{"formula": "GeSb2SeTe3", "sg": "R3m", "xc": "rev-vdW-DF2", "remark": "doubtful: the gap is so narrow that the bands may be inverted", "mean electron mass [electron masses]": 0.12}
{"formula": "CrKP2S7", "sg": "C2", "case": "neutral S-site vacancy (site 4 of 4), 33-atom cell, from the pure elements", "xc": "SevenNet-l3i5 (machine-learned potential)", "defect formation energy [eV]": 0.91}